Calculated properties

wurtzite aluminum nitride (space group P6$_{3}$mc, No. 186), aluminum–nitrogen divacancy, charge +1, spin 1/2, about C1 symmetry, nucleus: Al with 4 N at 1.87 to 1.90 Å, 1.87 Å from the atom with the most spin
functional: hybrid DFT (HSE06)
remark: the isotropic part lacks core polarization
²⁷Al isotropic hyperfine coupling constant: -28.3 MHz
b(²⁷Al) = (A$_{∥}$ − A$_{iso}$)/2: 0.97 MHz

α-alumina (space group R$\bar{3}$c, No. 167), carbon incorporated on the oxygen sublattice, charge +1, spin 1/2, about C1 symmetry, nucleus: Al with 6 O at 1.83 to 1.97 Å, 2.92 Å from the atom with the most spin
functional: DD-PBE0 on HSE06 geometries
remark: this charge is never the stable one; the isotropic part lacks core polarization
²⁷Al isotropic hyperfine coupling constant: 15.0 MHz
b(²⁷Al) = (A$_{∥}$ − A$_{iso}$)/2: 1.52 MHz